bare (0001)-oriented ruthenium surface, Mo atom (bonded to 8 C, and to 4 Ru of the surface) of intact adsorbed Mo(C6H6)2, areal coverage of 0.99 per square nanometer / PBEsol ΔSCF on r2SCAN+rVV10 geometries (remark: not checked against measurements; partly dissociated, with a bond stretched by over 18%; at best metastable, as a reacted form is lower; less sure for a transition metal in a compound) / Mo 3d5/2 BE shift from Mo with 12 bonded C neighbors in Mo(C6H6)2 vapor (WF of the adsorbate-free surface added): 0.56 eV
bare (111)-oriented rhodium surface, Mo atom (bonded to 5 Cl, and to 3 Rh of the surface) of intact adsorbed MoCl5, areal coverage of 1.01 per square nanometer / PBEsol ΔSCF on r2SCAN+rVV10 geometries (remark: not checked against measurements; includes a rearrangement of the slab; about the mean of a spin-split line; less sure for a transition metal in a compound) / Mo 3d5/2 core-level shift vs. Mo bonded to 6 C in gaseous molybdenum hexacarbonyl (adsorbate-free surface work function added): -0.92 eV
ZnO(10-10) (wurtzite), fluorinated, 11.9 F per square nanometre, Mo atom (bonded to 2 O and 2 Cl, and to O and F of the surface) of intact adsorbed MoO2Cl2, areal coverage of 0.75 per square nanometer / HSE06 ΔSCF on r2SCAN+rVV10 geometries (remark: not checked against measurements; the surface is metastable, as it has a lower form; partly dissociated, with a bond stretched by over 18%; at best metastable, as a reacted form is lower; a bond of the surface opens; less sure, as electrons probably drifted into a level that the hole pulls down; functionals disagree widely; less sure for a transition metal in a compound) / ΔBE(Mo 3d5/2) vs. Mo bonded to 2 O and 2 Cl in MoO2Cl2(g): -0.06 eV